With PBEsol on HSE06 geometries, we obtain for the Mn-B pair (Mn_Ga–B_Ga) in GaN (charge -1, spin 5/2, about C1 symmetry, nucleus: Ga with 4 N at 1.90 to 1.96 Å, 3.24 Å from the atom with the most spin) a ⁶⁹Ga nuclear quadrupole coupling eQV_zz/h of -11.8 MHz and an integrated spin magnetization in the atom's Voronoi volume of 0.013 electrons. Calculations on W on Ga's site in β-Ga2O3 (C2/m) (charge 0, spin 3/2, on the Ga site with 6 O at a mean 2.00 Å, about Cs symmetry, nucleus: Ga with 4 O at 1.83 to 1.87 Å, 3.43 Å from the atom with the most spin, mean of 2 alike) with DD-PBE0 on HSE06 geometries yield a ⁶⁹Ga nuclear quadrupole coupling eQV_zz/h of 15.3 MHz and an integrated spin magnetization in the atom's Voronoi volume of 0.003 electrons.